DFT results

one-shot HSE06 on r²SCAN+rVV10 orbitals and geometries predicts that an unsupported 8-cation-layer (110) slab cleaved from ferroelectric o-HfO2 (Pca21) (polar along c, each face carrying 1 HCl per 36 Å² surface cell) (remark: this method missed its lab check; sensitive to the arrangement of H; the k-mesh can miss a band edge) has an ionisation energy (from the bulk band edge, mean of both faces) of 8.86 eV. one-shot HSE06 on r²SCAN+rVV10 orbitals and geometries gives a free-standing (111) film of 3 cation layers cut from polar orthorhombic (Pca21) Hf0.5Zr0.5O2 (polar axis c, Hf and Zr in alternate planes, bare) (remark: this method missed its lab check; the k-mesh can miss a band edge) an ionisation energy (from the bulk band edge, polarization's positive face) of 7.68 eV and an ionisation energy (from the bulk band edge, polarization's negative face) of 8.56 eV. HSE06 on r²SCAN+rVV10 geometries gives a free-standing (011) film of 5 cation layers cut from monoclinic (P21/c) ZrO2 (bare) (remark: this method missed its lab check; the k-mesh can miss a band edge) an ionisation energy (from the bulk band edge, face with the higher vacuum level) of 7.39 eV and an ionisation energy (from the bulk band edge, face with the lower vacuum level) of 6.99 eV.